DFT results

Formula, System, Method, Remark, hop length [Å], Greatest start-to-end displacement of an atom of the glass matrix in the activated hop [Å], "Hopping barrier for that one jump from its shallower minimum, using coarser settings [eV]", Activation energy for that single hop out of the deeper well (coarser computational settings) [eV]
amorphous SiOCN with 11% H (modelled as Si40O40N18C10H14), "one triplet O2 molecule, at one cell's bottleneck, in a ring of 10 Si, 4 C and 6 O atoms, centred 1.34 Å from the nearest atom of the undisturbed glass, closest contact O to H 2.14 Å", r2SCAN+rVV10, the glass is a bond-switching model; the search can miss sites where the gas takes an electron or reacts; the barrier is only a lower bound for its path, 2.6, 1.1, 0.00, 0.60